Simulation summary

r²SCAN+rVV10 run on hydrogenated amorphous silicon carbon nitride (SiCN:H) with 39 at.% H (model composition Si₃₆N₂₂C₂₈H₅₄), reaction Si-CH3 + NH3 → Si-NH2 + CH4 of one molecule with one Si-CH3 bond, at one 1.85 Å bond picked for a low product, with the attacked Si bonded to 2 N and 2 C, and the leaving C to 3 H and 1 Si at angles of 108°, 110° and 114° to the bond, in the product (remark: the glass is a bond-switching model) finished: distance from the attacked Si to the molecule's N = 1.70 Å
r²SCAN+rVV10 run on Si₄₄N₆₂H₂₆ supercell representing amorphous SiN:H with 20 at% H, reaction Si-H + NH3 → Si-NH2 + H2 of one molecule with one Si-H bond, at one 1.48 Å bond picked for a low transition state, with the attacked Si bonded to H at 1.48, N at 1.78, N at 1.81 and N at 1.82 Å, and the leaving H to 1 Si, in the product (remark: the glass is a bond-switching model) finished: distance from the attacked Si to the molecule's N = 1.72 Å
r²SCAN+rVV10 run on organosilicate glass (SiCOH) with two methyl groups to three Si (modelled as Si27C18O45H54), reaction Si-CH3 + NH3 → Si-NH2 + CH4 of one molecule with one Si-CH3 bond, at one 1.83 Å bond picked for a low transition state, with the attacked Si bonded to 3 O and 1 C, and the leaving C to 3 H and 1 Si at angles of 110°, 110° and 113° to the bond, in the product (remark: the glass is a bond-switching model) finished: distance from the attacked Si to the molecule's N = 1.70 Å
r²SCAN+rVV10 run on hydrogenated amorphous silicon carbide (SiC:H) with 42% H (modelled as Si40C44H60), reaction Si-H + NH3 → Si-NH2 + H2 of one molecule with one Si-H bond, at one 1.5 Å bond picked for a low product, with the attacked Si bonded to 1 H and 3 C, and the leaving H to 1 Si, in the product (remark: the glass is a bond-switching model) finished: distance from the attacked Si to the molecule's N = 1.77 Å